AgBiFe2O6(O2) (P1, No. 1) / r²SCAN+U / effective electron mass at 16° to the [101] direction 2.7 m0 / effective mass of electrons at an angle of 21° to the normal of the (100) plane 13 m0 / electron effective mass at 5° from the normal to the ac plane 17 m0